Computed values

Q: What does HSE06 on r2SCAN geometries give for an In atom (bonded to 6 O; 3.40 Å from the defect) at an O vacancy holding one H (charge +1; as H on metal; the missing O was bonded to 4 In; nearest metals In at 2.0 Å, In at 2.2 Å, In at 2.4 Å, In at 2.6 Å and In at 3.3 Å) in amorphous indium gallium oxide with an atomic In:Ga ratio of 3:1 (remark: such values missed their lab check, which had only other elements; a learned potential made the glass; the sign means little, as η is near 1)?
A: The QCC C_Q for In-115 is -154 MHz.

Task: estimate the HSE06 on r2SCAN geometries result for an In atom (bonded to 7 O at 2.10 to 2.43 Å) in amorphous indium gallium oxide with an atomic In:Ga ratio of 2:1 (defect-free, melt-quenched sample 4) (remark: such values missed their lab check, which had only other elements; a learned potential made the glass; the sign means little, as η is near 1).
Answer: QCC C_Q for In-115 -236 MHz